Calculated properties

Co4 In1 Pb3 Sn4 in Amm2
functional: optB88-vdW
remark: doubtful: it includes the strain energy of another functional's geometry
mixing enthalpy with respect to P4/mbm CoInSn and P4/mbm CoSnPb: 0.158 meV atom⁻¹

Co4 In3 Pb1 Sn4 in Amm2
functional: vdW-DF-cx
remark: doubtful: it includes the strain energy of another functional's geometry
mixing enthalpy with respect to P4/mbm CoInSn and P4/mbm CoSnPb: -3.548 meV atom⁻¹